Computed values

orthorhombic Sc$_{3}$PdS (Cmcm) by DFT (r2SCAN) => color coordinate L* 70, CIELAB a* 7, b* coordinate in CIELAB colour space 13, metric chroma C*$_{ab}$ 15
cubic Rb$_{3}$Sn$_{4}$Cl$_{12}$ (Im-3) by r²SCAN+rVV10 => V/N 32.7 Å^3/atom
tetragonal TaMoN (P4/nmm) by DFT (r2SCAN) => wavelength of the dip in R(λ) 420 nm, R at the reflectance dip 44 %
orthorhombic Cs$_{3}$VCl$_{6}$·4H$_{2}$O (Immm) by r²SCAN+U => saturation magnetization 0.052 T